First-principles data

Formula; Space group; Functional; Energy above hull [meV/atom]; Cohesive energy [eV/atom]; Density [g/cm³]
Ba6RhAs2Cl3; C2/m, No. 12; r²SCAN+rVV10; 0.0; 4.22; 4.72
Mg2CrV3S8; R-3m, No. 166; r²SCAN; 42; 4.47; 3.16